Calculated properties

ωB97M-V//ωB97X-D3(BJ) run on gaseous AlMe(NMe2), name: (dimethylamido)(methyl)aluminium finished: Al 3p share of the orbital emptied by vertical ionization = 39 %, Al 3s share of the orbital emptied by vertical ionization = 33 %, C 2p share of the orbital emptied by vertical ionization = 12 %, share of the orbital emptied by vertical ionization that lies outside the free atoms' occupied shells = 6 %, root-mean-square radius of the orbital emptied by vertical ionization = 1.8 Å
ωB97M-V//ωB97X-D3(BJ) run on gaseous AlH(nPr), name: hydrido(propyl)aluminium finished: Al 3p share of the orbital emptied by vertical ionization = 49 %, Al 3s share of the orbital emptied by vertical ionization = 23 %, C 2p share of the orbital emptied by vertical ionization = 11 %, H 1s share of the orbital emptied by vertical ionization = 9 %, share of the orbital emptied by vertical ionization that lies outside the free atoms' occupied shells = 6 %, root-mean-square radius of the orbital emptied by vertical ionization = 1.9 Å
ωB97M-V//ωB97X-D3(BJ) run on gaseous AlMe(CF3), name: methyl(trifluoromethyl)aluminium finished: Al 3p share of the orbital emptied by vertical ionization = 38 %, Al 3s share of the orbital emptied by vertical ionization = 31 %, C 2p share of the orbital emptied by vertical ionization = 12 %, C 2s share of the orbital emptied by vertical ionization = 4 %, share of the orbital emptied by vertical ionization that lies outside the free atoms' occupied shells = 7 %, root-mean-square radius of the orbital emptied by vertical ionization = 1.8 Å
ωB97M-V//ωB97X-D3(BJ) run on gaseous AlMe(tBu), name: (tert-butyl)(methyl)aluminium finished: Al 3p share of the orbital emptied by vertical ionization = 43 %, Al 3s share of the orbital emptied by vertical ionization = 24 %, C 2p share of the orbital emptied by vertical ionization = 18 %, H 1s share of the orbital emptied by vertical ionization = 5 %, share of the orbital emptied by vertical ionization that lies outside the free atoms' occupied shells = 6 %, root-mean-square radius of the orbital emptied by vertical ionization = 2.0 Å
ωB97M-V//ωB97X-D3(BJ) run on gaseous Al(nPr)Cl, name: chloro(propyl)aluminium finished: Al 3p share of the orbital emptied by vertical ionization = 32 %, Al 3s share of the orbital emptied by vertical ionization = 32 %, C 2p share of the orbital emptied by vertical ionization = 16 %, Cl 3p share of the orbital emptied by vertical ionization = 9 %, share of the orbital emptied by vertical ionization that lies outside the free atoms' occupied shells = 6 %, root-mean-square radius of the orbital emptied by vertical ionization = 1.9 Å
ωB97M-V//ωB97X-D3(BJ) run on gaseous AlH2(AsH3), name: (arsine)dihydridoaluminium finished: Al 3p share of the orbital emptied by vertical ionization = 57 %, Al 3s share of the orbital emptied by vertical ionization = 18 %, H 1s share of the orbital emptied by vertical ionization = 14 %, share of the orbital emptied by vertical ionization that lies outside the free atoms' occupied shells = 8 %, root-mean-square radius of the orbital emptied by vertical ionization = 1.9 Å
ωB97M-V//ωB97X-D3(BJ) run on gaseous AlMe2(PH3), name: dimethyl(phosphine)aluminium finished: Al 3p share of the orbital emptied by vertical ionization = 46 %, Al 3s share of the orbital emptied by vertical ionization = 19 %, H 1s share of the orbital emptied by vertical ionization = 12 %, C 2p share of the orbital emptied by vertical ionization = 7 %, P 3p share of the orbital emptied by vertical ionization = 4 %, share of the orbital emptied by vertical ionization that lies outside the free atoms' occupied shells = 9 %
ωB97M-V//ωB97X-D3(BJ) run on gaseous AlMe(nPr), name: methyl(propyl)aluminium finished: Al 3p share of the orbital emptied by vertical ionization = 44 %, Al 3s share of the orbital emptied by vertical ionization = 26 %, C 2p share of the orbital emptied by vertical ionization = 16 %, H 1s share of the orbital emptied by vertical ionization = 4 %, share of the orbital emptied by vertical ionization that lies outside the free atoms' occupied shells = 6 %, root-mean-square radius of the orbital emptied by vertical ionization = 1.9 Å
ωB97M-V//ωB97X-D3(BJ) run on gaseous AlH(SMe), name: hydrido(methanethiolato)aluminium finished: Al 3p share of the orbital emptied by vertical ionization = 40 %, Al 3s share of the orbital emptied by vertical ionization = 29 %, S 3p share of the orbital emptied by vertical ionization = 15 %, H 1s share of the orbital emptied by vertical ionization = 9 %, share of the orbital emptied by vertical ionization that lies outside the free atoms' occupied shells = 8 %, root-mean-square radius of the orbital emptied by vertical ionization = 1.9 Å